formula  symmetry  method  result
orthorhombic MgZn  Cmmm  r2SCAN  ⟨q_Bader⟩(Mg) 1.52 e; ⟨q_Bader⟩(Zn) -1.52 e
Pd4TlSb2As  Imm2  r2SCAN  ⟨q_Bader⟩(Pd) -0.28 e; ⟨q_Bader⟩(Tl) 0.33 e; ⟨q_Bader⟩(Sb) 0.42 e; ⟨q_Bader⟩(As) -0.04 e
monoclinic C11H15FN2O5  C2  r2SCAN+rVV10  ⟨q_Bader⟩(C) 0.67 e; ⟨q_Bader⟩(H) 0.12 e; ⟨q_Bader⟩(O) -1.17 e; ⟨q_Bader⟩(N) -1.30 e; ⟨q_Bader⟩(F) -0.68 e
CrPdP  P-62m  r2SCAN  ⟨q_Bader⟩(Cr) 1.05 e; ⟨q_Bader⟩(Pd) -0.33 e; ⟨q_Bader⟩(P) -0.72 e
trigonal BiScS2  P3m1  r2SCAN+rVV10  ⟨q_Bader⟩(Bi) 0.54 e; ⟨q_Bader⟩(Sc) 1.85 e; ⟨q_Bader⟩(S) -1.19 e
triclinic Cm2B4O9  P-1  r2SCAN  average QTAIM charge on Cm 2.22 e; ⟨q_Bader⟩(B) 2.43 e; ⟨q_Bader⟩(O) -1.57 e
triclinic Ca3Fe2Mo2O12  P1  r2SCAN+U  ⟨q_Bader⟩(Ca) 1.61 e; ⟨q_Bader⟩(Fe) 1.96 e; ⟨q_Bader⟩(Mo) 2.91 e; ⟨q_Bader⟩(O) -1.21 e
tetragonal LaY2MgCo  P4/mmm  r2SCAN  ⟨q_Bader⟩(La) 0.81 e; ⟨q_Bader⟩(Y) 1.17 e; ⟨q_Bader⟩(Mg) -0.93 e; ⟨q_Bader⟩(Co) -2.22 e
CrMo2Te2Se4  Pc  r2SCAN+rVV10  ⟨q_Bader⟩(Cr) 0.84 e; ⟨q_Bader⟩(Mo) 1.08 e; ⟨q_Bader⟩(Te) -0.41 e; ⟨q_Bader⟩(Se) -0.55 e
monoclinic C16H18FNO2  C2  r2SCAN+rVV10  ⟨q_Bader⟩(C) 0.13 e; ⟨q_Bader⟩(H) 0.13 e; ⟨q_Bader⟩(O) -1.29 e; ⟨q_Bader⟩(N) -1.20 e; ⟨q_Bader⟩(F) -0.69 e
tetragonal Hf8Pd3Ag  P4/mmm  r2SCAN  ⟨q_Bader⟩(Pd) -1.51 e; ⟨q_Bader⟩(Ag) -1.16 e
CeYAc2O6  P21/c  r2SCAN+U  ⟨q_Bader⟩(Ce) 2.06 e; ⟨q_Bader⟩(Y) 2.20 e; ⟨q_Bader⟩(Ac) 2.23 e; ⟨q_Bader⟩(O) -1.45 e
Mg6In12Sn  R-3m  r2SCAN  ⟨q_Bader⟩(Mg) 1.41 e; ⟨q_Bader⟩(In) -0.56 e; ⟨q_Bader⟩(Sn) -1.73 e
monoclinic C11H10O2  P21  r2SCAN+rVV10  ⟨q_Bader⟩(C) 0.12 e; ⟨q_Bader⟩(H) 0.11 e; ⟨q_Bader⟩(O) -1.20 e
VCrIrPt  Pmmm  r2SCAN  ⟨q_Bader⟩(V) 1.22 e; ⟨q_Bader⟩(Cr) 0.91 e; ⟨q_Bader⟩(Ir) -1.00 e; ⟨q_Bader⟩(Pt) -1.13 e
rhombohedral Ba2Mg15Ag2  R-3m  r2SCAN  ⟨q_Bader⟩(Ba) 1.07 e; ⟨q_Bader⟩(Ag) -1.48 e